First-principles data

## A15 V3Sb (Pm-3n)
PBEsol+DMFT results
largest long-lived d-shell local moment in the paramagnetic state: 0.180 μB
max. instantaneous d moment: 1.907 μB

## KGeVCl6 (P312), neutral Cl interstitial, 27-atom cell
PBEsol+DMFT results
largest long-lived d-shell local moment in the paramagnetic state: 1.869 μB
max. instantaneous d moment: 2.180 μB

## L12 Fe3Ga (Pm-3m), substitutional silver on the iron site (Ag_Fe), site fraction 1/24
PBEsol+DMFT results
largest long-lived d-shell local moment in the paramagnetic state: 1.889 μB
max. instantaneous d moment: 2.380 μB

## FeAlSi (I4mm)
PBEsol+DMFT results
largest long-lived d-shell local moment in the paramagnetic state: 0.607 μB
max. instantaneous d moment: 1.688 μB

## LiFePb2O6, (010)-oriented slab, ≈8-Å-thick layer with the outermost Pb substituted by Hf, indices in the ordered crystal's lattice basis
PBEsol+DMFT results
largest long-lived d-shell local moment in the paramagnetic state: 3.788 μB
max. instantaneous d moment: 3.927 μB

## Ca2PtPd3Ga4 (P-4m2), neutral gallium antisite on the palladium site (Ga_Pd) (4-fold site), supercell size: 30 atoms
PBEsol+DMFT results
largest long-lived d-shell local moment in the paramagnetic state: 0.014 μB
max. instantaneous d moment: 0.704 μB

## FeIr2Rh, (100) film, about 8 Å thick ({110} on the underlying tetragonal axes), with Co for the outermost Fe
PBEsol+DMFT results
largest long-lived d-shell local moment in the paramagnetic state: 1.841 μB
max. instantaneous d moment: 2.422 μB

## Hf6MnAs2 (P31m), neutral vacant hafnium site (Va_Hf) (14-fold site), supercell size: 27 atoms
PBEsol+DMFT results
largest long-lived d-shell local moment in the paramagnetic state: 0.522 μB
max. instantaneous d moment: 2.071 μB

## Fe3Al2 (Fdd2), (100) slab, 4.3-Å-thick slab
PBEsol+DMFT results
remark: doubtful: the cell's symmetry or starting geometry may have kept it from a lower structure
largest long-lived d-shell local moment in the paramagnetic state: 1.611 μB
max. instantaneous d moment: 2.286 μB
m*/m_band: 3.762

## LaCoBC (P4/nmm), (001) slab, 7.7-Å-thick slab
PBEsol+DMFT results
largest long-lived d-shell local moment in the paramagnetic state: 0.509 μB
max. instantaneous d moment: 1.458 μB
m*/m_band: 1.664

## HfVAu4 (P4/mmm), (101) slab, 6.4-Å-thick slab
PBEsol+DMFT results
largest long-lived d-shell local moment in the paramagnetic state: 0.458 μB
max. instantaneous d moment: 1.875 μB
m*/m_band: 1.239

## YNiSiN, (100) film, about 7 Å thick (on the ordered crystal's own axes), with Fe for the outermost Ni
PBEsol+DMFT results
largest long-lived d-shell local moment in the paramagnetic state: 1.531 μB
max. instantaneous d moment: 2.078 μB
m*/m_band: 3.284

## Ti3AuC (Pm-3m)
PBEsol+DMFT results
largest long-lived d-shell local moment in the paramagnetic state: 0.127 μB
max. instantaneous d moment: 1.583 μB

## Sc3Pd2Ni (P4/mmm), neutral vacant nickel site (Va_Ni), supercell size: 24 atoms
PBEsol+DMFT results
largest long-lived d-shell local moment in the paramagnetic state: 0.075 μB
max. instantaneous d moment: 1.034 μB

## ZrNb4Mn5 (P4/mmm), (110) slab, 4.3-Å-thick slab
PBEsol+DMFT results
largest long-lived d-shell local moment in the paramagnetic state: 1.223 μB
max. instantaneous d moment: 2.326 μB
m*/m_band: 1.952

## TaIrCo4 (F-43m)
PBEsol+DMFT results
largest long-lived d-shell local moment in the paramagnetic state: 0.530 μB
max. instantaneous d moment: 1.522 μB

## TiO2-II (Pbcn)
PBEsol+DMFT results
largest long-lived d-shell local moment in the paramagnetic state: 0.021 μB
max. instantaneous d moment: 1.155 μB

## Co2Ge (P4/nmm)
PBEsol+DMFT results
largest long-lived d-shell local moment in the paramagnetic state: 0.430 μB
max. instantaneous d moment: 1.464 μB

## MgCrP2O7 (C2), neutral vacant oxygen site (Va_O) (site 4 of 4), supercell size: 33 atoms
PBEsol+DMFT results
largest long-lived d-shell local moment in the paramagnetic state: 3.926 μB
max. instantaneous d moment: 3.969 μB

## L12 VRh3
PBEsol+DMFT results
largest long-lived d-shell local moment in the paramagnetic state: 0.126 μB
max. instantaneous d moment: 1.856 μB

## half-Heusler TiNiGe (F-43m)
PBEsol+DMFT results
largest long-lived d-shell local moment in the paramagnetic state: 0.020 μB
max. instantaneous d moment: 1.606 μB

## CoPtCu (P4mm), (110) slab, 3.8-Å-thick slab
PBEsol+DMFT results
largest long-lived d-shell local moment in the paramagnetic state: 1.686 μB
max. instantaneous d moment: 1.930 μB
m*/m_band: 4.196

## β-Mn-type Mo3Al2C, substitutional chromium on the molybdenum site (Cr_Mo), site fraction 1/12
PBEsol+DMFT results
largest long-lived d-shell local moment in the paramagnetic state: 1.354 μB
max. instantaneous d moment: 2.342 μB

## HgCr2O4 (I41/amd)
PBEsol+DMFT results
largest long-lived d-shell local moment in the paramagnetic state: 2.933 μB
max. instantaneous d moment: 3.067 μB